Calculated properties

| Crystal | Symmetry | Case | Method | Remark | Result |
|---|---|---|---|---|---|
| elementary step NH3* + O* → NH2* + OH* on Ru(10-15) | - | - | optB88-vdW//rev-vdW-DF2 | not checked against measurements | ΔE of reaction with adsorbates at infinite separation -0.18 eV |
| HfO2/SiO2 on Si0.75Ge0.25(001) strained to Si | - | model's 3 O atoms bonded to one Hf and one Si in the amorphous HfO2 in a stack | PBEsol on HSE06 geometries | atoms' shifts narrowly missed their lab check; one small model of the interface; the alloy is an ordered stand-in; includes this model's interface dipole | average initial-state O 1s XPS shift from the mean binding energy inside the amorphous SiO2 on the top side of the channel -0.54 eV; min. ΔEB(O 1s) (initial state, relative to mean EB inside amorphous SiO2 on the channel top surface) -1.09 eV; highest O 1s binding-energy shift in the initial-state approximation, referenced to the average inside the amorphous SiO2 on top of the channel -0.11 eV |
| c-Si | - | rhenium interstitial, charge -1, spin 1, about Td symmetry, nucleus: Si with 4 Si at 2.31 to 2.35 Å, 4.76 Å from the atom with the most spin, mean of 4 alike | PBEsol on HSE06 geometries | sensitive to the k-mesh; the isotropic part lacks core polarization | isotropic part of the ²⁹Si hyperfine tensor 3.87 MHz; anisotropic ²⁹Si hyperfine constant b (A∥ = a + 2b) 0.14 MHz |
| loss of O⁻ from SO(OH) on gas-phase electron attachment to leave neutral S(OH) | - | - | ωB97M-V//ωB97X-D3(BJ) | not checked against measurements | thermodynamic energy threshold E_thr at 0 K 3.48 eV |
| low-density a-InGaZnO4 model with ρ = 4.75 g·cm⁻³ | - | Zn atom (bonded to 4 O at 1.90 to 2.12 Å), melt-quench model no. 8, without defects | r2SCAN with semicore states | such values missed their lab check; a learned potential made the glass | ⁶⁷Zn quadrupolar coupling constant C_Q 18.6 MHz |
| diamond-cubic Ge | Fd-3m, No. 227 | zinc interstitial, total magnetic moment 1 μB for q = +1 and 0 μB for q = 0 | DD-r2SCAN | such values missed their lab check | PL band width W(0 K) for electron capture by the +1 state 0.03 eV; full width at half maximum of the emission band at 0 K for hole capture at charge 0 0.04 eV |
| Zn substituting for Ru at the Σ5 (310)[001] symmetric tilt grain boundary in RuAl with the CsCl structure | - | Ru-site substitution at the loosest site, GB area per solute 0.84 nm² | DFT-r2SCAN | not checked against measurements | segregation energy from substitutional solution in the RuAl bulk (negative when the solute is bound) -0.52 eV |
| perovskite (SrTiO3)_4 cell with 1 O missing and Er occupying 2 of the Ti positions | - | lowest-energy configuration found, zero stress, space group Pm, pseudocubic axes with a ≤ b ≤ c | DFT (LDA) | not checked against measurements; omits the quantum motion that keeps real SrTiO3 non-polar; includes local shifts around the defects | mean Ti polar displacement ⟨ua⟩ 0.029 angstrom; mean Ti polar displacement along the b axis 0.057 angstrom; mean Ti polar displacement along the c axis 0.000 angstrom; ionic polarisation using formal charges 2.5 μC cm⁻² |
| the gas-phase dissociative electron attachment e⁻ + SiF2ClI → SiF2Cl⁻ + I | - | - | B2GP-PLYP-D3(BJ)//ωB97X-D3(BJ) | not checked against measurements | thermodynamic energy threshold E_thr at 0 K 0.70 eV |
| a-SiO2 slab with 4.1 surface OH per nm² | - | Si2Cl6 adsorbed on a full inhibitor layer of (dimethylamino)trimethylsilane (bound by SiMe3(NMe2) + H* → SiC3H9* + C2H7N; 2.8 per nm²), less one molecule per cell,, A = 1.45 nm² per cell | optB88-vdW//r2SCAN+rVV10 | not checked against measurements; one patch of a glass that a learned potential made; the slab has a lower form | E_ads of the molecule (negative = bound) -0.81 eV |
| acetylacetone (enol) adsorbed on hydroxylated monoclinic HfO2(-111), with 2.3 terminal OH, 2.3 bridging OH and 2.3 H2O per nm² | - | molecularly adsorbed at 0.76 per nm² | RPA+rSE@PBEsol//r2SCAN+rVV10 | not checked against measurements; at best metastable, as a reacted form is lower in r2SCAN+rVV10 | energy of adsorption, negative when adsorption is favorable -1.24 eV |
| amorphous In-Ga-Zn-O (In:Ga:Zn = 3:2:1) | - | In atom (neighbours O at 2.16, 2.24, 2.24, 2.24, 2.26 and 2.40 Å; H at 1.86 Å; nearest metal In at 3.06 Å; 1.86 Å from the defect) at interstitial H (charge -1; as H on metal; nearest metals In at 1.9 Å, In at 1.9 Å, Zn at 2.7 Å, In at 3.2 Å and In at 3.3 Å) | DFT-r2SCAN | not checked against measurements; a learned potential made the glass; usually not the lowest form at this charge; without the cell's charged background, about 0.2 eV higher per unit of positive charge; with the core hole its sign may differ | initial-state In 1s core-level binding energy shift relative to the In average in the defect-free film -0.16 eV; initial-state In 1s core-level binding energy shift relative to the same atom in the defect-free structure -0.13 eV |
| bcc Mo Σ5 (310)[001] symmetrical tilt grain boundary with H impurity | - | Γ = 1/0.78 atoms/nm² | DFT-r2SCAN | not checked against measurements | E_seg^FS (interstitial site in bulk Mo → most stable site on either fracture surface, negative = bound) -1.38 eV |
| dissociative electron capture by gaseous AsH2(NH2) to form the AsH2⁻ anion and neutral NH2 | - | - | CCSD(T)//ωB97X-D3(BJ) | not checked against measurements | thermodynamic energy threshold E_thr at 0 K 1.46 eV |
| NH2/NH-terminated β-Si3N4(0001) (6.0 NH2 nm⁻², 6.0 NH nm⁻²) | - | band of the symmetric N-H stretch of weakly hydrogen-bonded NH2 bonded to Si (5 modes per cell) at the reacting site before the step N-H* + Hf(NMe2)4 → N-Hf(NMe2)3* + HNMe2, in-plane cell area of 1.5 nm² | r2SCAN+rVV10 | such values missed their lab check in r2SCAN+rVV10 | harmonic vibrational frequency (intensity-weighted average) 3498 1/cm; harmonic wavenumber with deuterium substituted for hydrogen 2529 1/cm |
| gaseous TaI2 | - | name: tantalum diiodide | r2SCAN-D4//ωB97X-D3(BJ) | not checked against measurements; a ground state's spin is unsure; probably a little low, as the bonds to iodine come out too short | vertical electron affinity EA_v 1.45 eV; vertical photodetachment energy of the anion 1.55 eV |
| Al_i in a-SiCN:H ([H] = 39 at.%) | - | defect charge +1, ensemble average over cells | DFT-r2SCAN | not checked against measurements; the glass is a bond-switching model; a lower path may be missing | energy barrier to migrate 10 Å from the most stable site 3.44 eV |
| the bcc Mo(110) / one sheet of graphene / fcc Cu(111) junction | - | listed from the bottom up, matched at 7:9:9 surface cells, strained by up to 2.4%, each crystal's close-packed rows turned from the last one's by 6° then 0°, taking the sheet's zigzag rows | r2SCAN+rVV10 | an idealized interface | interlayer spacing (between the lower Mo and the graphene) 2.28 Å; shortest Mo-C distance (between the lower Mo and the graphene) 2.24 Å |
| amorphous In-Ga-Zn-O (In:Ga:Zn = 2:3:1) | - | Ga atom (bonded to 5 O; 3.91 Å from the defect) at an O vacancy (charge 0; the missing O was bonded to 1 In, 1 Ga and 1 Zn; nearest metals Ga at 1.4 Å, Zn at 2.0 Å, In at 2.0 Å, In at 3.3 Å and Zn at 3.4 Å) | HSE06 on r2SCAN geometries | such values missed their lab check; a learned potential made the glass | NQCC C_Q for Ga-71 -9.3 MHz |
| gaseous GeMe2F | - | name: fluorodimethylgermanium | ωB97M-V//ωB97X-D3(BJ) | - | germanium 4p content of the orbital vacated by vertical electron removal 51 %; germanium 4s content of the orbital vacated by vertical electron removal 16 %; carbon 2p content of the orbital vacated by vertical electron removal 14 %; fluorine 2p content of the orbital vacated by vertical electron removal 6 %; hydrogen 1s content of the orbital vacated by vertical electron removal 6 %; fraction of the orbital vacated by vertical ionization not spanned by the occupied free-atom shells 4 % |
| clean W(110) | - | reaction Hf(NO3)4 → HfN4O12* (with its ring open) at a full inhibitor layer of (dimethylamino)trimethylsilane (bound by SiMe3(NMe2) → SiC5H14N* + ½ H2; 2.0 per nm²), A = 1.48 nm², P = 10 Pa | transition-state theory on optB88-vdW//r2SCAN+rVV10 | not checked against measurements; an upper limit; the inhibitors move aside, over an unknown barrier; with estimated vibrations | log10 of the reactive uptake coefficient at 250 °C 0.0 |
| CHCCHC(ads) on Ir(111) | - | - | rev-vdW-DF2 | this method missed its lab check | energy of formation from CH4(g) and H2(g) 4.25 eV |
| gaseous HfCl(NH2) | - | name: amidochlorohafnium | PBE0-D3(BJ)//ωB97X-D3(BJ) | not checked against measurements; the spin-orbit correction may lower a closed shell slightly too much | IP_vert 7.20 eV; adiabatic ionization energy 6.75 eV; vertical electron affinity EA_v 0.62 eV; AEA 0.70 eV |
| Ru substituting for Ir at the Σ5 (310)[001] symmetric tilt grain boundary in IrAl with the CsCl structure | - | Γ = 1/0.85 atoms/nm² | DFT-r2SCAN | not checked against measurements | Rice-Wang embrittlement energy per solute atom, signed negative for embrittlers and positive for cohesion enhancers, solute at its lowest-energy site on either fracture surface 0.48 eV; ΔW_sep per unit area with the solute on its preferred fracture surface, at the most stable site 0.09 J/m²; energy to transfer the solute from a substitutional site in bulk IrAl to its most stable site on either fracture surface 0.78 eV |